DFT results

According to ωB97M-V/SMD//B3LYP-D4, the rupture by the aqueous OH⁻ anion of the silicon-silicon bond in the Si(OSiH3)(SiH3)2-SiH3 cluster used to model silicon covered by its native oxide (associative attack at 1 molar etchant, with 3 more water molecules included explicitly) (remark: this method missed its lab check; in ωB97M-V/SMD it lies below a neighboring minimum, so is no barrier from that side) has a Gibbs energy of the first transition state relative to the separated reactants (Si-O forms and H transfer, 25 °C) of 30.5 kJ/mol and a Gibbs energy of the third transition state relative to the separated reactants (H transfer, 25 °C) of 5.1 kJ/mol. According to ωB97M-V/C-PCM//B3LYP-D4, H3PO4 attack on a Si(OSiH3)2(OH)-OSiH3 cluster representing SiO2 with Si–O bond rupture in aqueous medium (associative attack at 1 molar etchant, with 3 more water molecules included explicitly) (remark: this method missed its lab check; in ωB97M-V/SMD it lies below a neighboring minimum, so is no barrier from that side) has a Gibbs energy of the first transition state relative to the separated reactants (Si-O forms and 2 H transfers, 25 °C) of 74.9 kJ/mol. At the DLPNO-CCSD(T)/CBS//B3LYP-D4 plus ωB97M-V/SMD solvation level, Ge-H bond cleavage in GeH(SiH3)(OH)-H (a cluster model of SiGe) by F⁻ in aqueous solution (associative attack at 1 molar etchant, with 3 more water molecules included explicitly) (remark: this method missed its lab check; no saddle was found, so a constrained structure stands in for it) shows a Gibbs energy of the first transition state relative to the separated reactants (Ge-F forms, 25 °C) of 70.8 kJ/mol and a Gibbs energy of the second transition state relative to the separated reactants (Ge-H breaks, 25 °C) of 165.1 kJ/mol. According to r²SCAN-D4/SMD//B3LYP-D4, the aqueous cleavage of the Si-O bond of Si(OSiH3)F2-OSiH3 (a cluster model of SiO2) by HO2⁻ (keeping its O-O bond) (3 further explicit waters, etchant at 1 mol/L, associative path) (remark: this method missed its lab check; no saddle was found, so a constrained structure stands in for it) has a Gibbs energy of the first transition state relative to the separated reactants (Si-O forms, 25 °C) of 25.7 kJ/mol.